Simulation summary

1. LuInOS [Cmme]: HSE lowest q = 0 optical phonon frequency ν_opt (minus sign if imaginary) -127.7 cm^-1
2. MgAgZn [Imma]: HSE lowest q = 0 optical phonon frequency ν_opt (minus sign if imaginary) 37.74 cm^-1
3. MgLaNi2P2 [P-3m1], -1.5% equibiaxial strain in (11-20): HSE lowest q = 0 optical phonon frequency ν_opt (minus sign if imaginary) 120.7 cm^-1
4. YAuOSe [Cmme]: r²SCAN lowest q = 0 optical phonon frequency ν_opt (minus sign if imaginary) 36.19 cm^-1
5. Ge3Si2 [I41/amd]: GFN1-xTB (tight binding) lowest q = 0 optical phonon frequency ν_opt (minus sign if imaginary) 56.33 cm^-1
6. TaIrCoNi [I-4m2]: MACE-MPA-0 (machine-learned potential) lowest q = 0 optical phonon frequency ν_opt (minus sign if imaginary) 110.7 cm^-1
7. Ga5As2Sb3 [Imm2]: GGA-PBEsol lowest q = 0 optical phonon frequency ν_opt (minus sign if imaginary) 48.92 cm^-1, mean κ_lat (T = 300 K) 16.98 W/(m K), Tr(κL)/3 at 300 K with zero isotopic mass variance 17.21 W/(m K)
8. LaPdMnGe2 [I-4m2], (110) plane strained biaxially by +2%, remaining dimensions unchanged: SevenNet-0 (machine-learned potential) lowest q = 0 optical phonon frequency ν_opt (minus sign if imaginary) 57.34 cm^-1
9. Ge3S5Te [P31m]: r²SCAN+rVV10 lowest q = 0 optical phonon frequency ν_opt (minus sign if imaginary) 90.44 cm^-1
10. CaMoN2 [P63/mmc]: SOGGA11 lowest q = 0 optical phonon frequency ν_opt (minus sign if imaginary) 114.7 cm^-1
11. LiPtIn2 [Fm-3m]: MACE-MPA-0 (machine-learned potential) lowest q = 0 optical phonon frequency ν_opt (minus sign if imaginary) 92.88 cm^-1
12. CdSc2SiN4 [I-42m], at 10 GPa: GGA-PBEsol lowest q = 0 optical phonon frequency ν_opt (minus sign if imaginary) 144.7 cm^-1
13. InSb3P2As2 [Cm], constrained to the InGa3P2As2 lattice: PET-OMAD-S (machine-learned potential) lowest q = 0 optical phonon frequency ν_opt (minus sign if imaginary) 34.82 cm^-1
14. Ti3InN2 [P63/mmc]: GGA-PBEsol lowest q = 0 optical phonon frequency ν_opt (minus sign if imaginary) 62.18 cm^-1, ρab (phonon-limited, 300 K) 63.51 μΩ cm, phonon-limited electrical resistivity ρc at 300 K 64.42 μΩ cm, electron-phonon coupling constant λ 0.545, conduction-electron mean free path at 300 K 3.118 nm
15. AgCu2Sn2 [P-6m2]: PET-OMat-S (machine-learned potential) lowest q = 0 optical phonon frequency ν_opt (minus sign if imaginary) -42.52 cm^-1
16. V3Nb3Pt2 [Pmm2]: GGA-PBEsol lowest q = 0 optical phonon frequency ν_opt (minus sign if imaginary) 67.66 cm^-1